Calculated properties

Task: estimate the r2SCAN+rVV10 result for SnPb2GeTe4 in Cm, no. 8.
Answer: total magnetic moment per atom 0.0 μB per atom

Task: estimate the HSE06 result for SbAs (antimony arsenide) in P6_3mc, no. 186.
Answer: total magnetic moment per atom 0.0 μB per atom

Q: What does r2SCAN give for NbZr5N5H2 in P3m1, no. 156?
A: The total magnetic moment per atom is 0.0 μB per atom.

Task: estimate the r2SCAN result for Be2CrTe3 in P42/mmc.
Answer: total magnetic moment per atom 0.0 μB per atom